Calculated properties

free-standing (-111) slab of monoclinic (P21/c) HfO₂ with 6 cation layers, no surface passivation, Ba incorporated on Hf sites of the second cation layer from the top, 1 per 44 Å² cell along with 1 oxygen vacancy / r²SCAN on r²SCAN+rVV10 geometries (remark: the same calculation in r2SCAN+rVV10 missed its lab check) / segregation energy from the film's middle (negative if favorable) -0.324 eV per Ba